Computed values

Within r2SCAN meta-GGA, orthorhombic Hf4Ni3Ir [Pmm2, No. 25] is found to have a states at the Fermi level of 0.62 per eV per atom.
monoclinic CuMg4Al9Si9O36 [P2, No. 3] was studied in r2SCAN meta-GGA, where its mean Bader basin volume (Cu) equals 19.5 Å³, its mean Bader basin volume (Mg) equals 4.8 Å³, its mean Bader basin volume (Al) equals 3.6 Å³, its mean Bader basin volume (Si) equals 2.7 Å³ and its mean Bader basin volume (O) equals 17.4 Å³.
orthorhombic Rb3TaS4 [Pnma, No. 62] was studied in r2SCAN+rVV10, where its nearest neighbours (Ta–S) equals 2.27 Å and its nearest neighbours (Rb–S) equals 3.25 Å.
Within r2SCAN meta-GGA, hexagonal Pu2Ni17 [P63/mmc, No. 194] is found to have a states at the Fermi level of 1.36 per eV per atom.
hexagonal Rh2Zn4GeSi [P-6m2, No. 187] was studied in r2SCAN meta-GGA, where its shear modulus equals 60.7 GPa, its Young's modulus equals 160 GPa, its Poisson ratio equals 0.32, its density equals 7.97 g/cm³, its hydrostatic bulk modulus equals 142 GPa and its universal anisotropy index equals 0.65.
monoclinic Pr2B5 [C2/c, No. 15] was studied in r2SCAN meta-GGA, where its resistivity times mean free path along worst axis equals 52.1 ×10⁻¹⁶ Ω m² and its spin polarisation of current equals 7 %.
Within r2SCAN+rVV10, monoclinic C10H2N4O8Pb3 [C2/c, No. 15] is found to have an elastic constant (C44) of 17.8 GPa, an elastic constant (C55) of 20.6 GPa, an elastic constant (C66) of 14.2 GPa, an elastic constant (C15) of -3.7 GPa, an elastic constant (C25) of 2.8 GPa and an elastic constant (C35) of -16.2 GPa.
La2IrGa7 [P-4m2] was studied in r2SCAN meta-GGA, where its states at the Fermi level equals 0.37 per eV per atom.
CrFe2B4 [Immm] was studied in r2SCAN meta-GGA, where its elastic constant (C11) equals 378 GPa, its elastic constant (C12) equals 145 GPa, its elastic constant (C13) equals 110 GPa, its elastic constant (C22) equals 526 GPa, its elastic constant (C23) equals 138 GPa and its elastic constant (C33) equals 566 GPa.
rhombohedral TlZn4Sb3O12 [R3, No. 146] was studied in r2SCAN meta-GGA, where its shear modulus equals 51.8 GPa, its Young's modulus equals 137 GPa, its Poisson ratio equals 0.32, its density equals 6.71 g/cm³, its hydrostatic bulk modulus equals 131 GPa and its universal anisotropy index equals 0.24.
Within r2SCAN meta-GGA, Ra2CuScO4 [P4/mmm] is found to have a field gradient Vzz (Sc) of 4.87 ×10²¹ V/m², a field gradient's asymmetry (Sc) of 0.00, a quadrupole coupling size (Sc) of 25.9 MHz and a highest NQR line (Sc) of 5.55 MHz.
orthorhombic Fr3CrF7 [Pbam, No. 55] was studied in r2SCAN+U, where its mean Bader charge (Fr) equals 0.94 e, its mean Bader charge (Cr) equals 2.32 e and its mean Bader charge (F) equals -0.74 e.